formula; symmetry; theory; remark; energy of formation [eV per atom]
Ta2NbGe6; C222; AM05; doubtful: it includes the strain energy of another functional's geometry; -0.37